First-principles data

YbP2O4Cl [Pmmm, No. 47]
functional: r²SCAN
energy of formation: -2.2 eV/atom

ScCoH6 [R-3m, No. 166]
functional: r²SCAN
energy of formation: -0.2 eV/atom